DFT results

Crystal & Symmetry & System & Theory & Remark & Result \\
\hline
ZrTeS$_4$ & C2/m & two-dimensional structure, 1 layer & MS-B86bl & - & electron affinity (EA) 4.5 eV \\
GaAl$_2$BP$_4$ & P3m1 & (11$\bar{2}$0) surface plane, 7.4 Å film & DFT (r2SCAN) & - & electron affinity (EA) 3.8 eV \\
HfZrVS$_6$ & R3 & two-dimensional structure, 1 layer & HSE06+D3(BJ) & doubtful: it includes the strain energy of another functional's geometry & E$_{form}$ -1.4 eV atom⁻¹ \\
Rh$_4$CuZnGa$_2$ & P4/mmm & - & optB86b-vdW & doubtful: the average over energy may be far from the value at the Fermi level itself, and can even change the other way & N(E) within ~0.4 eV of E$_F$ 0.642 states/eV per atom \\
InAl$_3$As$_3$Sb & R3m & neutral antisite As on the Sb sublattice (AsSb), 32-atom cell & DFT (r2SCAN) & - & average nearest-neighbor outward relaxation at the defect site -0.130 Å; maximum displacement of a host atom from its unrelaxed position 0.136 Å \\
Sc$_5$PtAu$_4$ & P4/mmm & (110) surface plane, 9.4 Å film & hybrid DFT (HSE06) & - & workfunction 3.7 eV \\
Ca$_2$ZrPt$_3$Ge$_4$ & P$\bar{4}$m2 & neutral vacancy on the Pt sublattice (VPt) (5-fold site), 30-atom cell, from the pure elements & PET-OMat-S (machine-learned potential) & - & defect formation energy 1.7 eV \\
RuIr & P-3m1 & (10-10) surface, 7.0 Å film & optB88-vdW & - & N(E) within ~0.2 eV of E$_F$ 1.216 states/eV per atom \\